DFT results

V4Co4Si3Ge (P-43m, cubic) by hybrid DFT (HSE06) => calculated band-gap energy 1.49 eV
Y2Ir3Cu (R-3m, rhombohedral) by MACE-MPA-0 (machine-learned potential) => lowest zone-center optical phonon frequency (negative if imaginary) 72.68 1/cm